Formula & Symmetry & Theory & Electrons per atom (filled shells, Ti 3d) & Band centre from the Fermi level (filled shells, Ti 3d) [eV] & Electrons per atom (filled shells, Pd 4d) & Band centre from the Fermi level (filled shells, Pd 4d) [eV] & Electrons per atom (filled shells, In 5s) & Band centre from the Fermi level (filled shells, In 5s) [eV] \\
\hline
Ti5Pd4In & Pmmm & r²SCAN & 2.8 & -1.70 & 9.2 & -3.75 & 1.1 & -6.48 \\